glassy InGaZnO4, In atom (bonded to 5 O; to 6 O without the defect; 2.28 Å from the defect) at an O vacancy (charge 0; the missing O was bonded to 3 In and 1 Zn; nearest metals In at 1.7 Å, Zn at 1.7 Å, In at 2.3 Å, In at 2.6 Å and Ga at 3.6 Å) | r²SCAN (remark: such values missed their lab check, which had only other elements; a learned potential made the glass; the sign means little, as η is near 1) | C_Q(¹¹⁵In): -198 MHz | η (EFG): 0.92